| formula | space group | system | method | remark | result |
|---|---|---|---|---|---|
| Ca3Cu7Mg2 | No. 166 | - | GGA-PBEsol | - | mean density of states in a window of roughly ±0.4 eV centred on EF 0.510 states/eV per atom; G_VRH 23.84 GPa; modulus of elasticity (Hill average) 63.95 GPa; elastic constant C11 94.01 GPa; elastic constant C12 49.49 GPa; elastic constant C13 50.40 GPa |
| Ca2Rh3AlSi4 | No. 115 | V_Ca⁰ defect, calculated in a cell of 30 atoms | r²SCAN | - | mean density of states in a window of roughly ±0.4 eV centred on EF 0.487 states/eV per atom |
| Hf3Zr3In | No. 176 | Ti_Zr defect, 1 out of 12 | GGA-PBEsol | - | mean density of states in a window of roughly ±0.4 eV centred on EF 1.059 states/eV per atom |
| Sc5SiSe3S | Cm | - | MS1 | - | mean density of states in a window of roughly ±0.4 eV centred on EF 0.435 states/eV per atom |
| Ca3Ag7Zn2 | No. 12 | V_Zn⁰ defect, calculated in a cell of 36 atoms | optPBE-vdW | - | mean density of states in a window of roughly ±0.4 eV centred on EF 0.484 states/eV per atom |
| HfTiCr4 | F-43m | neutral Hf-on-Cr antisite, 24-atom cell | WC | - | mean density of states in a window of roughly ±0.4 eV centred on EF 0.805 states/eV per atom |
| ZrTi2Fe3 | No. 123 | V_Ti⁰ defect, calculated in a cell of 54 atoms | HSE06 | doubtful | mean density of states in a window of roughly ±0.4 eV centred on EF 0.175 states/eV per atom |
| Au3In3BiSb2 | No. 156 | Pt_Au defect (next to 4 In and 4 Sb), 1 out of 12 | HISS | doubtful | mean density of states in a window of roughly ±0.4 eV centred on EF 0.345 states/eV per atom |
| YAsO | No. 8 | S_O defect, 1 out of 10 | r²SCAN | - | mean density of states in a window of roughly ±0.4 eV centred on EF 0.141 states/eV per atom |
| Sr2Pd4CuGa3 | No. 115 | Zn_Pd defect (site 1 of 3), with 25% zinc | r²SCAN | - | mean density of states in a window of roughly ±0.4 eV centred on EF 0.432 states/eV per atom |
| Ti2TaGe2 | No. 127 | V_Ti⁰ defect, calculated in a cell of 30 atoms | GGA-PBEsol | - | mean density of states in a window of roughly ±0.4 eV centred on EF 0.568 states/eV per atom |
| Ru2CoNi3Al6 | P3m1 | neutral Al-on-Ni antisite (site 1 of 3), 36-atom cell | rev-vdW-DF2 | - | mean density of states in a window of roughly ±0.4 eV centred on EF 0.409 states/eV per atom |